Calculated properties

Compound  Space group  Functional  Density of states at the Fermi level [per eV per atom]
CaMgRhGe2  I-4m2  r²SCAN  0.59
La5P4O  I4  r²SCAN+rVV10  0.23
Sc10Sn3As3  P-62m  r²SCAN  0.63
PdZn3  I4/mmm  r²SCAN  0.20
LaAuGa5  P4/mmm  r²SCAN  0.38
Ca2Zn3GaGe4  P-4m2  r²SCAN  0.15
Tm2Ni2In  Cmmm  r²SCAN  0.49
MgTi5Ga3  P63/mcm  r²SCAN  0.74
LaRuSn2  Cmcm  r²SCAN  0.51
MoNi12In3  P4/mmm  r²SCAN  0.47
Ti6Mn5In  Immm  r²SCAN  0.94
BaPd6Sn4  P-6m2  r²SCAN  0.43
Ir6Zn5Ge  Cmmm  r²SCAN  0.30
Nb4Mo3Ir  Pmmm  r²SCAN  0.66
TiCoRhZn  F-43m  r²SCAN  0.22
CeMnH5  Cmcm  r²SCAN  0.15
La3Ru3Al  Cmcm  r²SCAN  0.60
ordered TiTa0.5Nb0.5  F-43m  r²SCAN  1.21
Nb3Se4  P63/m  r²SCAN  0.46
LaNiRhAs2  P4/nmm  r²SCAN  0.27
ZrVP  P4/nmm  r²SCAN  0.60
MgNi6Ge6  P6/mmm  r²SCAN  0.54
La3IrAl3Ge2  P-62m  r²SCAN  0.27
Y2Zn16In  R3m  r²SCAN  0.18